Compound & Space group & Functional & Result \\
\hline
Ti$_{3}$VRu$_{4}$ & Pmmm & r2SCAN & C$_{11}$ 418 GPa; C$_{12}$ 132 GPa; C$_{13}$ 131 GPa; C$_{22}$ 385 GPa; C$_{23}$ 188 GPa; C$_{33}$ 389 GPa \\
FeCoPt & Imm2 & r2SCAN & magnitude of the spin contribution to the iron magnetic moment in the presence of SOC 3.17 μ_B; magnitude of the spin contribution to the cobalt magnetic moment in the presence of SOC 2.03 μ_B; magnitude of the spin contribution to the platinum magnetic moment in the presence of SOC 0.39 μ_B; net spin magnetisation including spin-orbit coupling 5.40 μB per formula unit \\
UTcS$_{3}$ & Pnma & HSE06 & theoretical E$_{gap}$ 0.4 eV \\
MgInGa$_{2}$ & P4/mmm & r2SCAN & density of states at the Fermi energy 0.35 per eV per atom \\
SrAu$_{6}$Zn$_{3}$ & P2$_{1}$/c & r2SCAN & worst-axis ρ$_{0λ}$ 21.1 ×10⁻¹⁶ Ω m² \\
Ni$_{2}$RhPt$_{6}$ & C2/m & r2SCAN & Ni 3d partial density of states at the Fermi level per eV per Ni atom 0.32; Rh 4d partial density of states at the Fermi level per eV per Rh atom 1.26; Pt 5d partial density of states at the Fermi level per eV per Pt atom 0.67 \\
C$_{14}$H$_{14}$Cl$_{2}$CuN$_{2}$O & P2$_{1}$ & r2SCAN+rVV10 & N 2p orbital occupancy per atom 3.6; N 2p-band center vs. VBM (occupied states) -4.90 eV; H 1s orbital occupancy per atom 0.6; H 1s-band center vs. VBM (occupied states) -5.75 eV; Cu 3d orbital occupancy per atom 9.3; Cu 3d-band center vs. VBM (occupied states) -2.07 eV \\
Ba$_{3}$Ti$_{4}$Ta$_{4}$O$_{21}$ & C2/c & r2SCAN & volume per atom 13 Å³/atom \\